Computed values

crystal  symmetry  case  functional  remark  result
AlF3 on unpassivated, bare Cu(111)  -  not dissociated, surface concentration 1.14E14 cm-2  rev-vdW-DF2  -  min. d(Al–Cu), adsorbate Al to surface Cu 2.60 Å
Σ21 (541)[-111] symmetric tilt grain boundary in bcc Mo  -  -  r2SCAN meta-GGA  not checked against measurements  W_sep 4.47 J m⁻²
ZrO2:Sn (polar orthorhombic, Pca2_1) with Sn on 6.25% of cation sites and 3.12% of O sites vacant, the vacancies uncompensated  -  unstressed, one Zr30Sn2O62 special quasi-random structure, single-domain, long axis labelled 1, positive 3 along the polarization relative to the fluorite parent phase  r2SCAN meta-GGA  not checked against measurements  piezoelectric charge constant d33 -0.7 pm/V; piezoelectric charge constant d31 -4.7 pm/V; piezoelectric charge constant d32 -4.1 pm/V; piezoelectric charge constant d15 -5.5 pm/V; piezoelectric charge constant d24 9.0 pm/V; d33,f with in-plane substrate clamping, along c -3.27 pm/V
tetragonal SrTiO3  I4/mcm  Al on Ti's site, charge -1, atom: O with 1 Ti at 1.92 Å, 1 Al at 1.93 Å and 4 Sr at 2.69 to 2.77 Å, 1.9 Å from the defect  HSE06 ΔSCF on r2SCAN geometries  such values missed their lab check  O 1s core-level shift relative to the same site in the perfect crystal -0.08 eV; ΔEB(O 1s) relative to the perfect-crystal O site average -0.07 eV
amorphous In-Ga-Zn oxide (In:Ga:Zn = 2:1:1)  -  O atom (bonded to 2 In and 1 Ga; 2.73 Å from the defect) at interstitial H (charge -1; as H on metal; nearest metals Ga at 1.6 Å, In at 2.1 Å, Ga at 2.9 Å, Ga at 3.3 Å and Ga at 3.7 Å)  HSE06 on r2SCAN geometries  such values missed their lab check; a learned potential made the glass; usually not the lowest form at this charge; includes a lasting rearrangement of the glass  ¹⁷O QCC (C_Q) 5.53 MHz
Si-for-Al substitution at the coincidence-type interphase boundary between (111)-oriented Al3Sc and (0001)-oriented Ti  -  one solute atom per 0.87 nm², with Ti strained -1.6% and -1.6% to fit a 1:4 surface-cell match at 0° rotation  GGA-PBEsol  the same calculation in r2SCAN missed its lab check; an idealized interface, with no sites tried inside the Ti; a lower structure may exist; a lower, rearranged form isn't counted; the conductor would break within itself first  solute-induced change in the work of separation per solute atom in the Rice-Wang model, solute on the Ti side after fracture (negative = embrittling) 1.05 eV
gaseous TiCp(OMe)3⁺  -  doublet, cation of: (cyclopentadienyl)trimethoxotitanium  ωB97X-D3(BJ)  -  minimum Hirshfeld spin population on a single methoxide ligand 0.00; highest Hirshfeld spin population on any one OMe ligand 0.07
gas-phase reaction MoOF4 + SiH(NH2)3 → MoH(O)F3 + SiF(NH2)3  -  second reactant: a molecular model of a hydride on nitride; surface modeled: silicon nitride  PBE0-D3(BJ)//ωB97X-D3(BJ)  not checked against measurements; another of the model's groups binds in the highest saddle, which may lie too low  enthalpy of activation at 298 K (singlet pathway, from separated reactants) 14.8 kJ/mol
amorphous InGaZnO4  -  O atom (bonded to 1 In, 2 Ga and 1 Zn; 3.75 Å from the defect) at an O vacancy (charge +2; the missing O was bonded to 1 In, 1 Ga and 1 Zn; nearest metals In at 2.1 Å, Zn at 2.2 Å, Ga at 2.4 Å, Zn at 2.9 Å and Zn at 3.0 Å)  LAK on r2SCAN geometries  such values missed their lab check; a learned potential made the glass  ¹⁷O QCC (C_Q) -4.22 MHz
Σ75 (7-51)[11-2] symmetric tilt grain boundary in fcc Rh  -  -  GGA-PBEsol  the same calculation in r2SCAN missed its lab check  specific grain boundary energy 1.507 J m⁻²
zinc-blende GaAs  F-43m  O on As's site next to a vacancy of Ga, charge 0, spin 1, about Cs symmetry, nucleus: As with 4 Ga at 2.45 to 2.48 Å, 4.11 Å from the atom with the most spin, mean of 2 alike  r2SCAN on HSE06 geometries  -  ⁷⁵As nuclear quadrupole coupling constant 15.4 MHz; Voronoi spin population of the atom 0.044 electrons
niobium  Im-3m  hop of a single V impurity into an adjacent Nb vacancy, 2.86 Å hop along (0.5, 0.5, 0.5) in fractional coordinates  r2SCAN meta-GGA  not checked against measurements; not relaxed in its magnetic state  energy barrier Eb 0.82 eV
a single Au adatom on monolayer WSe2  -  -  GGA-PBEsol  the same calculation in r2SCAN+rVV10 missed its lab check on metal adatoms  adatom binding energy relative to the free atom (negative = bound) -1.014 eV
cyclo-C(CH2CH3)CH2CH2CH2CH adsorbed on Ir(211)  -  -  rev-vdW-DF2  -  minimum bond length from adsorbed-species carbon to surface iridium 2.15 Å; minimum bond length from adsorbed-species hydrogen to surface iridium 1.91 Å; longest C-C bond length in the adsorbate 1.54 Å; r(C–H) within the adsorbate 1.18 Å
gas-phase reaction CH3CH2CH2N(CH3)CH3 → HN(CH3)2 + CH3CHCH2  -  -  PBE0-D3(BJ)  -  imaginary-mode wavenumber at the first-order saddle point, sign dropped 879 cm-1; C-H bond length in the transition state (breaking bond) 1.768 Å; C-N bond length in the transition state (breaking bond) 1.568 Å; N-H separation at the saddle point for the nascent bond 1.13 Å
I loss from SiClI3* to give SiClI2* and I* on the Si-terminated (210) facet of TiSi (axis convention b < c < a)  -  -  harmonic transition-state theory on rev-vdW-DF2  this method missed its lab check on barriers; an adsorbate has partly split; it probably has a faster way to split  log10 of the forward rate coefficient in s⁻¹ at 200 °C 10.8; log10 of the forward rate coefficient in s⁻¹ at 300 °C 11.0; log10 of the forward rate coefficient in s⁻¹ at 400 °C 11.2
the reaction Ta(HCl)(NH)Cl2* → Ta(NH)Cl2* + HCl* on N-terminated ε-TaN(10-11)  -  -  harmonic transition-state theory on optB88-vdW//rev-vdW-DF2  the same calculation in rev-vdW-DF2 missed its lab check on barriers; a reactant or product has no intact minimum  log10 of the forward rate coefficient in s⁻¹ at 200 °C 6.1; log10 of the forward rate coefficient in s⁻¹ at 300 °C 7.2; log10 of the forward rate coefficient in s⁻¹ at 400 °C 8.0
adsorbate-free Ru (0001) facet  -  C atom (in C6H18N3Ti; bonded to 3 H and N; C-N 1.46 Å; one of 5 alike) of the adsorbed product of the step Ti(NMe2)4 → Ti(NMe2)3* + NMe2*, areal coverage of 0.99 per square nanometer  RPBE ΔSCF on r2SCAN+rVV10 geometries  not checked against measurements; the product may have lower forms  C 1s core-electron binding energy shift (ΔCEBE) referenced to C attached to 3 H and one N in gaseous Ti(N(CH3)2)4 after addition of the work function of the surface without adsorbates -0.57 eV
gaseous GaMe3⁻  -  doublet, anion of: trimethylgallium (TMGa)  ωB97X-D3(BJ)  the ion is at best metastable  Hirshfeld atomic charge of Ga 0.03 e; Hirshfeld charge on each CH3 ligand -0.34 e; Hirshfeld spin on Ga 0.73; Hirshfeld fragment spin population per methyl ligand 0.09
a free-standing (-111) film of 6 cation layers cut from monoclinic (P21/c) HfO2  -  bare, doped with 1 La for Hf and 1 F for O per 44 Å² cell, dopants in the outermost cation layer  r2SCAN+rVV10  not checked against measurements  solution energy (taking up hexagonal La2O3 and HF and giving off monoclinic HfO2 and H2O) -2.507 eV per La; doping-induced shift of the dopant-side vacuum level relative to the far-side vacuum level -0.99 eV
AlMe3 adsorbed on 4H-SiC(0001), with one H on each top Si atom  -  not dissociated, surface concentration 1.02E14 cm-2  ωB97M-V//r2SCAN+rVV10  not checked against measurements  adsorption energy relative to ½ Al2Me6 0.03 eV
gas-phase dissociative electron attachment e⁻ + TiCp(OH)3 → Ti(OH)3 + Cp⁻  -  -  PBE0-D3(BJ)//ωB97X-D3(BJ)  not checked against measurements  0 K thermochemical threshold energy 1.14 eV
Al(CH3)ClF* → Al(CH3)F* + Cl* on Al/Ir-terminated IrAl(110)  -  -  RPBE//rev-vdW-DF2  this method puts whole depositions too far uphill  ΔEr (each adsorbed species calculated separately) 0.09 eV
β-Si3N4(0001) surface terminated with 6.0 OH nm⁻² and 6.0 NH nm⁻²  -  reaction O-H* + Ru(EtCp)(NC4H4) → O-Ru(EtCp)* + pyrrole (Ru(EtCp)(NC4H4) = (ethylcyclopentadienyl)(pyrrolyl)ruthenium), 1.50 nm² of surface per supercell  rev-vdW-DF2//r2SCAN+rVV10  not checked against measurements; the slab has a lower form  energy change of reaction from isolated reactants to adsorbed products -0.14 eV; net reaction energy with reactants and products at infinite separation 0.88 eV; by-product desorption energy 1.02 eV